Within r²SCAN, a (101)-oriented surface of As$_{16}$CdSn$_{8}$Zn$_{7}$ (No. 82) (remark: may be polar) is found to have a surface energy of 0.76 J/m².
Within r²SCAN, a (0001)-oriented surface of Cu$_{6}$Ge (No. 166) is found to have a surface energy of 1.39 J/m².
A (100)-oriented surface of AgCdGaTe$_{3}$ (No. 8) was studied in r²SCAN+rVV10 (remark: may be polar), where its surface energy equals 0.43 J/m².
A (310)-oriented surface of LaOS (No. 64) was studied in r²SCAN, where its surface energy equals 0.81 J/m².